DFT results

At the PBEsol level, barium nickelate (BaNiO3) in No. 186 (uniaxial [1-100] strain of +2.4%) shows a lowest q = 0 optical phonon frequency ν_opt (minus sign if imaginary) of 45.26 cm^-1.
According to HSE06, Ti2Nb2Ru in R-3m has a lowest q = 0 optical phonon frequency ν_opt (minus sign if imaginary) of 162.0 cm^-1.
According to r²SCAN, Al4 Ga1 N2 P3 in No. 119 (+1.6% isotropic strain within the (001) plane) has a lowest q = 0 optical phonon frequency ν_opt (minus sign if imaginary) of 100.3 cm^-1.
According to r²SCAN, Al4 As1 P3 in No. 115 (+1% isotropic strain within the (001) plane) has a lowest q = 0 optical phonon frequency ν_opt (minus sign if imaginary) of 104.6 cm^-1.
At the r²SCAN level, BiSbO3 in Pna21 (-3% uniaxial strain along [100]) shows a lowest q = 0 optical phonon frequency ν_opt (minus sign if imaginary) of 33.18 cm^-1, a one-third of the trace of the high-frequency dielectric tensor of 4.948 and a directionally averaged long-wavelength refractive index of 2.224.
According to r²SCAN, Hf3Ru2Au in P4/mmm has a lowest q = 0 optical phonon frequency ν_opt (minus sign if imaginary) of 52.39 cm^-1.
According to PBEsol, Cu2 Hf1 Sc3 in No. 123 has a lowest q = 0 optical phonon frequency ν_opt (minus sign if imaginary) of 80.86 cm^-1, a basal-plane ρe-ph at 300 K of 37.23 uOhm cm, a 300 K lattice-scattering resistivity along c of 63.55 uOhm cm, an EPC constant λ of 0.501 and an electron MFP at 300 K of 3.297 nm.
At the PET-OMat-S (machine-learned potential) level, Al3 Co2 in No. 164 shows a lowest q = 0 optical phonon frequency ν_opt (minus sign if imaginary) of 193.6 cm^-1.
At the MACE-MPA-0+D3(BJ) (machine-learned potential) level, BiSbAlS4Br in Cm (-2.4% biaxial strain in the (001) plane) shows a lowest q = 0 optical phonon frequency ν_opt (minus sign if imaginary) of 51.39 cm^-1.
According to rVV10, Se8 Te3 W1 in No. 166 (at a pressure of 3 GPa) has a lowest q = 0 optical phonon frequency ν_opt (minus sign if imaginary) of 44.00 cm^-1.
At the MACE-MPA-0 (machine-learned potential) level, MgZn3S2Se2 in R-3m (on the lattice of MgCd3S2Se2) shows a lowest q = 0 optical phonon frequency ν_opt (minus sign if imaginary) of -102.8 cm^-1.
According to HSE06, Au1 Cd1 Ni2 in No. 123 (uniaxial [100] strain of -0.5%) has a lowest q = 0 optical phonon frequency ν_opt (minus sign if imaginary) of 79.38 cm^-1.
According to HSE06, Hf1 Ir2 Sc2 in No. 164 (uniaxial [11-20] strain of +0.75%) has a lowest q = 0 optical phonon frequency ν_opt (minus sign if imaginary) of 123.3 cm^-1.
At the r²SCAN level, As2 La1 Li3 in No. 164 shows a lowest q = 0 optical phonon frequency ν_opt (minus sign if imaginary) of 106.2 cm^-1.
At the PBEsol level, Br1 Cl3 Cs1 O1 P1 in No. 1 shows a lowest q = 0 optical phonon frequency ν_opt (minus sign if imaginary) of 34.96 cm^-1, a one-third of the trace of the high-frequency dielectric tensor of 3.013 and a directionally averaged long-wavelength refractive index of 1.736.
At the PET-OMat-S (machine-learned potential) level, Co2 Ru1 W1 in No. 123 shows a lowest q = 0 optical phonon frequency ν_opt (minus sign if imaginary) of 124.4 cm^-1.
At the PBEsol level, Al1 Ga1 N2 in No. 160 (+1% isotropic strain within the (0001) plane) shows a lowest q = 0 optical phonon frequency ν_opt (minus sign if imaginary) of 176.9 cm^-1, a Tr(κL)/3 at 300 K of 129.4 W/(m K), a basal-plane (⊥ c) lattice thermal conductivity at T = 300 K of 145.4 W/(m K), a c-axis lattice thermal conductivity at 300 K of 97.30 W/(m K) and an orientation-averaged phonon thermal conductivity at 300 K for isotopically pure material of 138.4 W/(m K).
At the r²SCAN level, rutile-type zirconia shows a lowest q = 0 optical phonon frequency ν_opt (minus sign if imaginary) of 118.7 cm^-1.
According to EAM (force field), Mo3Ag in Pm-3n has a lowest q = 0 optical phonon frequency ν_opt (minus sign if imaginary) of 128.0 cm^-1.
At the PET-OMat-S (machine-learned potential) level, Ag2 Ga1 In1 Te4 in No. 121 shows a lowest q = 0 optical phonon frequency ν_opt (minus sign if imaginary) of 33.88 cm^-1, a Tr(κL)/3 at 300 K of 1.875 W/(m K), a basal-plane (⊥ c) lattice thermal conductivity at T = 300 K of 1.998 W/(m K), a c-axis lattice thermal conductivity at 300 K of 1.628 W/(m K) and an orientation-averaged phonon thermal conductivity at 300 K for isotopically pure material of 1.884 W/(m K).
According to LDA, K6O2S in P-31m (at 3 GPa) has a lowest q = 0 optical phonon frequency ν_opt (minus sign if imaginary) of -60.13 cm^-1.
At the MACE-MPA-0 (machine-learned potential) level, AlB2-type vanadium diboride in No. 191 (uniaxial [0001] strain of -1.5%) shows a lowest q = 0 optical phonon frequency ν_opt (minus sign if imaginary) of 457.0 cm^-1.
According to PBEsol, Ti3InB in Pm-3m has a lowest q = 0 optical phonon frequency ν_opt (minus sign if imaginary) of 151.5 cm^-1.
According to r²SCAN, LaAlSeS in Pm (+1.6% biaxial strain in the (001) plane) has a lowest q = 0 optical phonon frequency ν_opt (minus sign if imaginary) of 118.3 cm^-1.